## Sn_Si defect near the polar-face SiO2/4H-SiC interface, 1.2 Å into the amorphous SiO2 from interface 2, the C face, (000-1), of 4H-SiC against SiO2, at a site bonded to 1 C + 3 O
DFT (r2SCAN) results
remark: one site in one model; includes a wider rearrangement of the stack; its depth differs with its charge; the same calculation in HSE06 missed its lab check
defect effective U parameter centered on charge state -1: 0.71 eV